- pristine am-Al2O3 surface, surface Al atom (bonded to 4 O; 2.2 Å below the adsorbate-free surface's top heavy atom) beside intact adsorbed pyridine, surface concentration Γ = 0.90 nm⁻²: r²SCAN+rVV10 (remark: one small patch, and a learned potential made the glass; a bond of the surface opens) minimum bond distance r_min(Al–O) 1.73 Å, d_max(Al–O) 1.81 Å